DFT results

PtSe2 (space group R-3m), sheet, 1 layer by rVV10 → calculated direct gap Eg,dir 1.442 eV
Mn2CoAl (space group F-43m), W incorporated on the Co sublattice, substitution level 1/8 by DFT-r2SCAN (remark: doubtful) → cell parameter a 5.934 Å, mean dopant–neighbour distance over the 8 closest atoms 2.657 Å, relative change in volume per atom 1.398 %
CsInBr3 (space group R-3), (10-10) face, 7.0 Å thick layer by DFT-r2SCAN → ionization potential 5.2 eV
Se3S5 (space group P1) by DFT (LDA) (remark: doubtful) → direction-averaged hole mass mh (harmonic mean) 0.913 m_0
K2Na2ThO4 (space group C2/m) by DFT-PBEsol → cell volume per atom 18 Å^3/atom
Pd4BiAs3 (space group Imm2) by DFT-HSE06 → density of states N(E) averaged over approximately EF ± 0.2 eV 0.339 states/eV per atom
LaScO3 (space group P21/m), (001) surface, 12.8 Å film by DFT (LDA) (remark: doubtful: it includes the strain energy of another functional's geometry) → specific surface energy 0.7 J/m2
GaAl5PAs5 (space group R3), neutral As vacancy defect (site 3 of 3), 24-atom cell, μi = μi(pure element) by PET-OMat-S (machine-learned potential) → defect formation energy 3.6 eV
V8Ni (space group I4/mmm), (100) face, 4.3 Å thick layer by DFT-PBEsol → ⟨dNN⟩ 2.428 Å, film thickness measured between the outermost atomic centers 2.638 Å, shortest nearest-neighbor distance 2.407 Å
BaPtAl2 (space group R3m), (11-20) face, 4.4 Å thick layer by DFT-PBEsol → work function 3.3 eV
Mg13Ag2 (space group P-1), In substituting for Ag, 1 in 6 by DFT (LDA) (remark: doubtful: it includes the strain energy of another functional's geometry) → substitution energy E_sub 0.3 eV
KNaTl2Br4 (space group P2/m), Cd incorporated on the Tl sublattice (site 1 of 2), substitution level 1/8 by DFT-HSE06 (remark: doubtful: it includes the strain energy of another functional's geometry) → substitution energy E_sub 1.5 eV
KRbCd2Ir2Cl12 (space group C2) by DFT-PBEsol → formation energy from the elements -1.1 eV/atom
Cu5In (space group P-62m), (10-10) face, 7.9 Å thick layer by DFT-PBEsol → density of states N(E) averaged over approximately EF ± 0.2 eV 0.369 states/eV per atom
TiMoGe4 (space group F222) by DFT-PBEsol → density of states N(E) averaged over approximately EF ± 0.2 eV 0.509 states/eV per atom
trirutile Cr2WO6, (100) face, 9.1 Å thick layer by MACE-MPA-0 (machine-learned potential) (remark: not the ground state) → specific surface energy 1.3 J/m2
Mg4ZnSn3 (space group P4/mmm) by DFT-PBEsol → formation energy from the elements -0.1 eV/atom
La3Pt3InGa2 (space group Amm2) by DFT-PBEsol → density of states N(E) averaged over approximately EF ± 0.4 eV 0.626 states/eV per atom, Voigt–Reuss–Hill shear modulus 34.37 GPa, Young's modulus (Voigt–Reuss–Hill average) 92.45 GPa, highest Γ-point phonon frequency of the simulation cell 174.7 cm-1, Hill-averaged Poisson ratio 0.345, polycrystalline longitudinal sound velocity 3.689 km/s
SnPt2SSe5 (space group P3m1), Te incorporated on the S sublattice, substitution level 1/4 by rev-vdW-DF2 (remark: doubtful: it includes the strain energy of another functional's geometry) → substitution energy E_sub 0.2 eV
ordered HfTe1.5Se1.5 (space group Pm) by r²SCAN+D3(BJ) → Voigt–Reuss–Hill shear modulus 21.10 GPa, Young's modulus (Voigt–Reuss–Hill average) 53.33 GPa, highest Γ-point phonon frequency of the simulation cell 231.3 cm-1, HfTe3–HfSe3 mixing energy (P-1 endmembers as reference) 12.69 meV/atom, Hill-averaged Poisson ratio 0.264
Mg8Bi (space group I4/mmm) by SCAN → density of states N(E) averaged over approximately EF ± 0.4 eV 0.384 states/eV per atom
La3Ni2Ge2 (space group Immm), (100) surface, 8.5 Å film by DFT-r2SCAN → ⟨dNN⟩ 2.625 Å, film thickness measured between the outermost atomic centers 6.564 Å, shortest nearest-neighbor distance 2.277 Å
Hf2CSi (space group P6_3/mmc), (11-20) face, 4.9 Å thick layer by DFT-HSE06 → calculated VBM–CBM gap 0.0 eV
lithium hexafluorotitanate (Li2TiF6) (space group P-31m), O incorporated on the F sublattice, doped with 16.7% oxygen by optB88-vdW+U → total spin magnetic moment of the cell 1 μB, maximum atom-resolved spin moment 0.707 μB
V3Ru (space group Cmcm), Ta incorporated on the vanadium sublattice (site 1 of 2), doped with 4.17% tantalum by DFT-r2SCAN → cell parameter a 5.987 Å, unit-cell parameter b 8.426 Å, c 4.222 Å, mean dopant–neighbour distance over the 14 closest atoms 2.783 Å, relative change in volume per atom 1.186 %
HfZr2TiSi4O16 (space group P-4m2) by DFT-PBEsol → formation energy from the elements -3.2 eV/atom
Cu2HgSiSTe3 (space group Cm), In incorporated on the Hg sublattice, substitution level 1/4 by DFT-HSE06 → substitution energy E_sub 0.3 eV
potassium tribromide (KBr3) (space group P-1), (010) face, 12.3 Å thick layer by PET-OMat-S+D3(BJ) (machine-learned potential) → specific surface energy 0.1 J/m2
LaPt (space group Fm-3m), (110) surface, 12.6 Å film by r²SCAN+SOC → density of states N(E) averaged over approximately EF ± 0.2 eV 0.545 states/eV per atom
MoSSe, Sb incorporated on the Se sublattice in a sheet, substitution level 1/12 by DFT-PBEsol (remark: doubtful) → ionization potential 5.4 eV
W2Te5Se (space group P1) by rVV10 → density of states N(E) averaged over approximately EF ± 0.4 eV 0.467 states/eV per atom, WTe3–WSe3 mixing energy (Cmcm endmembers as reference) 15.03 meV/atom
Hf2TiC3 (space group P-3m1), neutral Hf-on-Ti antisite, cell size N_atoms = 48 by DFT-r2SCAN → density of states N(E) averaged over approximately EF ± 0.4 eV 0.137 states/eV per atom